Computed values

[r²SCAN] ZnIn2As2Te(010) [Pmn2_1, no. 31]: E_surf = 0.28 J/m2
[r²SCAN] V2GeAs(10-1) [P2_1/m, no. 11]: E_surf = 1.41 J/m2
[GGA-PBEsol] NaSrNbVO6(100) [Fdd2, no. 43]: E_surf = 1.02 J/m2
[r²SCAN] Ba2Co3O6(O2) [I-42m, no. 121], (103)-oriented surface: E_surf = 0.63 J/m2